Calculated properties

HfAlSe [P4/nmm] by optPBE-vdW (remark: without LO-TO splitting) -> highest zone-center phonon 376 cm⁻¹
RbBC [P63/mmc] by DFT (PBEsol) (remark: without LO-TO splitting) -> highest zone-center phonon 786 cm⁻¹
HfAu4 [I4/m], under uniaxial strain of -0.5% in the [001] direction by DFT (PBEsol) (remark: without LO-TO splitting) -> highest zone-center phonon 142 cm⁻¹
Rh2In3 [P-3m1], -2.4% uniaxial strain along [0001] by HSE06 hybrid DFT (remark: without LO-TO splitting) -> highest zone-center phonon 218 cm⁻¹
MgBeGe2As4 [I-4], in the unit cell of MgBeSn2As4 by DFT (PBEsol) (remark: without LO-TO splitting) -> highest zone-center phonon 406 cm⁻¹
AuCu2In [P4/mmm] by DFT-LDA (remark: without LO-TO splitting) -> highest zone-center phonon 220 cm⁻¹
BaLu2O3 [P-3m1] by r2SCAN meta-GGA (remark: without LO-TO splitting) -> highest zone-center phonon 427 cm⁻¹
CoPt2Al4 [R-3m], +2.4% biaxial strain parallel to (0001), zero out-of-plane strain by MACE-MPA-0 (machine-learned potential) (remark: without LO-TO splitting) -> highest zone-center phonon 304 cm⁻¹